Simulation summary

[rev-vdW-DF2] reaction H2* → 2 H* on Si-terminated C54-TiSi2(111) precovered with 17.6 H per nm², slab area 1.36 × 10⁻¹⁴ cm² per cell (remark: not checked against measurements; the surface itself rearranges; the layer has a lower arrangement that the search missed; the search may have missed a lower arrangement of the layer; may include a further rebuilding of the surface): reaction energy relative to isolated adsorbed species, without coadsorbate interactions = -0.41 eV
[optB88-vdW//rev-vdW-DF2] OH* → H* + O* on O-precovered Ir(211) (9.1 O atoms/nm²), slab area 1.09 × 10⁻¹⁴ cm² per cell (remark: not checked against measurements; the layer rearranges into a higher form than its reference, and a lower one may exist; the layer rearranges into a lower form than its reference; the layer has a lower arrangement that the search missed; the search may have missed a lower arrangement of the layer): reaction energy relative to isolated adsorbed species, without coadsorbate interactions = 0.74 eV
[optB88-vdW//rev-vdW-DF2] SiF₂I* → SiFI* + F* on Co/Si-terminated CoSi₂(110) (remark: not checked against measurements): reaction energy relative to isolated adsorbed species, without coadsorbate interactions = 0.54 eV
[HSE06-D3(BJ)//r2SCAN+rVV10] LaF3(0001), ligand transfer F* + Zn(CH3)2 → CH3* + ZnF(CH3), which hands CH3 to a top La atom (originally bonded to 9 F), 1.33 nm² cell (remark: not checked against measurements; the ligand ends on another atom): overall reaction energy, separated reactants to separated products = 1.81 eV, E_des of the gaseous product = 0.95 eV